Calculated properties

Formula  System  Functional  Remark  Base-10 log of the elementary-step rate constant, in s⁻¹, from the adsorbed initial state at 300 °C  Base-10 log of the elementary-step rate constant, in s⁻¹, from the adsorbed initial state at 400 °C
OH-terminated amorphous SiO2 (4.1 OH nm⁻²)  reaction (O)2Si(OEt)2* + H2O → (O)2Si(OH)(OEt)* + EtOH (co-reactant's ligand exchange; following O-H* + Si(OEt)4 → O-Si(OEt)3* + EtOH and then O-H* + O-Si(OEt)3* → (O)2Si(OEt)2* + EtOH; the grafted Si is bonded to two O of the surface), 1.45 nm² cell  transition-state theory on rev-vdW-DF2//r2SCAN+rVV10  r2SCAN+rVV10 missed its lab check on barriers; one patch of a glass that a learned potential made  1.4  2.7